First-principles data

formula  case  functional  remark  result
indium gallium oxide (amorphous, 3 In per 1 Ga)  O atom (of a hydroxyl; neighbours In at 2.18 Å (which has 5 O), In at 2.25 Å (5 O), In at 2.29 Å (6 O); H at 1.007 Å; 1.01 Å from the defect) at interstitial H (charge +1; as a hydroxyl; nearest metals In at 2.5 Å, In at 2.7 Å, In at 2.7 Å, Ga at 2.8 Å and Ga at 2.9 Å), 1 eV broadening, energy scale calibrated to ZnO's measured peak  LAK with a full core hole on r2SCAN geometries  not checked against measurements; a learned potential made the glass; includes a lasting rearrangement of the glass  O K-edge XANES peak height (absolute cross section, peak 1 of 2) 1.23 Mb; σ_abs at O K-edge peak 2 of 2 0.88 Mb
unsupported slab model of β-Ga₂O₃(001) built from 6 cation layers of the C2/m crystal  indexed on a 12.2 × 3.0 × 5.8 Å cell, 2×1 cell, with 1 × (3 O replaced by 2 N) on each face per 37 Å² cell  one-shot HSE06 on r2SCAN+rVV10 orbitals and geometries  not checked against measurements; the k-mesh can miss a band edge  mean electron affinity χ of the two faces, referenced to the bulk conduction band minimum 5.05 eV
H₂ adsorption on fluorinated bixbyite In₂O₃(111), F coverage 10.1 nm⁻²  coverage 0.56 per nm², intact  r2SCAN+rVV10  one of several forms of this termination  nearest nonbonded approach of adsorbate H to surface In 2.53 angstrom; largest change in H-H bond length on adsorption 0.010 angstrom
pristine W(110)  reaction SiMe2(nOct)(NMe2) → SiC11H26N* + CH3* (SiMe2(nOct)(NMe2) = (dimethylamino)dimethyl(octyl)silane), 1.48 nm² cell, gas at 10 Pa  transition-state theory on r2SCAN+rVV10  this method missed its lab check on sticking probabilities; crowded by its periodic images; with estimated vibrations  base-10 logarithm of the Arrhenius A factor for reaction from the adsorbed precursor state in s⁻¹ at 250 °C 11.4; log10 of the rate constant from the adsorbed state in s⁻¹ at 250 °C 6.3
oxygen–germanium neutral-atom pair in isolation  lowest electronic state found, head-on collision, by centre-of-mass energy  scalar-relativistic ωB97M-V  not checked against measurements  classical turning point at 1000 eV 0.3985 angstrom; classical turning point at 3000 eV 0.2549 angstrom
pristine (100) surface of TiN  reaction [C4H9O3P]H* + Ru(EtCp)(dmpd) → [C4H9O3P]Ru(EtCp)* + Hdmpd (Ru(EtCp)(dmpd) = (2,4-dimethylpentadienyl)(ethylcyclopentadienyl)ruthenium) at a full inhibitor layer of butylphosphonic acid (bound by BuPO3H2 → PC4H10O3* + ½ H2; 5.6 per nm²), 1.78 nm² cell  r2SCAN+rVV10  not checked against measurements; from a constrained structure, not a true saddle; its electronic state is in doubt  surface reaction barrier starting from the adsorbed state 8.76 eV
clean GaAs(001)-c(4×4)β  reaction H2(g) → H* + H* (dissociative adsorption) at the two atoms of one dimer (bare As and bare As), the dimer is the middle one of its block, 1.28 nm² cell  transition-state theory on HSE06-D3(BJ)//r2SCAN+rVV10  r2SCAN+rVV10 missed its lab check on barriers  log10 of the reaction rate per free site in s⁻¹ from the gas at 1 Torr and 400 °C -11.6; log10 of the reaction rate per free site in s⁻¹ from the gas at 1 Torr and 550 °C -8.7; log10 of the reaction rate per free site in s⁻¹ from the gas at 1 Torr and 700 °C -6.7
antipolar orthorhombic (Pbca) ZrO2 with La on 12.5% of the cation sites and compensating vacancies on 3.12% of the O sites, with the dopants filling adjacent cation planes in turn, normal to the polar phase's c axis  stress-free, Zr28La4O62 cell  r2SCAN+rVV10  not checked against measurements; the antipolar phase is strongly distorted  energy difference from the monoclinic phase, E − E_monoclinic -37.6 meV per formula unit